First-principles data

TiCoCu2 in Fmmm by EAM (force field) (remark: doubtful: it relaxed to a cell whose proportions differ from the given one's by over 8%) -> volume 12.9 Å3/atom
AuAlSeS in Cm by DFT-LDA -> mixing energy relative to AuAlS2 and AuAlSe2 in the R-3m structure 6.064 meV atom⁻¹
La3SiN3O2 in Fmm2, point defect Se_O (14-fold site), 1 out of 8 by hybrid DFT (HSE06) -> theoretical max. energy gap near E_F 2.795 eV, theoretical energy gap between occupied and unoccupied states 2.795 eV
Rh5Ni in P4/mmm, (110) surface, 5.7 Å film by hybrid DFT (HSE06) (remark: doubtful) -> electronic DOS in a window of about ±0.2 eV centered on the Fermi energy 1.004 states/eV per atom